Simulation summary

[r²SCAN+rVV10] amorphous Hf54Si36Al10 oxide (remark: a learned potential made the glass; this method failed its lab check; its conductivities tend to be low): Allen–Feldman thermal conductivity κ_AF at T = 600 K = 0.813 W/(m·K)
[r²SCAN+rVV10] amorphous Al0.93Si0.07O1.53 (remark: a learned potential made the glass; this method failed its lab check; its conductivities tend to be low): Allen–Feldman thermal conductivity κ_AF at T = 100 K = 0.559 W/(m·K), Allen–Feldman thermal conductivity κ_AF at T = 150 K = 0.909 W/(m·K), Allen–Feldman thermal conductivity κ_AF at T = 200 K = 1.19 W/(m·K), Allen–Feldman thermal conductivity κ_AF at T = 250 K = 1.39 W/(m·K), Allen–Feldman thermal conductivity κ_AF at T = 400 K = 1.74 W/(m·K), Allen–Feldman thermal conductivity κ_AF at T = 500 K = 1.86 W/(m·K)
[r²SCAN+rVV10] amorphous Ta67Ge33 oxide (remark: a learned potential made the glass; this method failed its lab check; its conductivities tend to be low): Allen–Feldman thermal conductivity κ_AF at T = 600 K = 0.729 W/(m·K)
[r²SCAN+rVV10] amorphous SiNH (atomic ratio Si:N:H = 30:30:40, 2.188 g/cm3) (remark: a learned potential made the glass; this method failed its lab check; its conductivities tend to be low): Allen–Feldman thermal conductivity κ_AF at T = 600 K = 0.945 W/(m·K)